{"formula": "extra iridium atom in compacted amorphous SiO₂", "case": "charge +2, mean over cells' lowest sites", "xc": "r²SCAN", "remark": "the glass is a bond-switching model", "Bader partial charge of iridium [e]": 1.10, "total spin magnetic moment [μB]": 1}
{"formula": "Ir(111), with a quarter layer of O in fcc hollows (2×2)", "case": "surface Ir atom (bonded to 9 Ir, and to S of the adsorbate; 1.0 Å below the adsorbate-free surface's top heavy atom) beside intact adsorbed SF4, coverage 0.98 per nm²", "xc": "r²SCAN on r²SCAN+rVV10 geometries", "remark": "at best metastable, as a reacted form is lower", "ground-state Bader charge of Ir [e]": 0.00, "Bader charge on core-ionised Ir, counting the hole's positive charge [e]": -0.16}